DFT results

wurtzite gallium(III) nitride [P6$_3$mc, hexagonal], Sc$_{\mathrm{Ga}}$–Fe$_{\mathrm{Ga}}$ complex, charge 0, spin 5/2, about C1 symmetry, nucleus: Ga with 4 N at 1.94 to 1.96 Å, 3.2 Å from the atom with the most spin
functional: r²SCAN on HSE06 geometries
quadrupole coupling eQVzz/h of ⁶⁹Ga: -5.07 MHz
net spin on the atom (in its Voronoi cell): 0.012 electrons